Calculated properties

According to optPBE-vdW, Ag2ScInBr6 [No. 146] has a calculated E_gap of 2.03 eV.

According to PBEsol+DMFT, manganese aluminium boride MAB phase [No. 65] (-2% uniaxial strain along [100]) has a largest lasting magnetic moment of any d shell in the paramagnetic regime of 0.481 μ_B, a max. d-shell μ_inst of 1.868 μ_B and an effective mass enhancement of 1.625.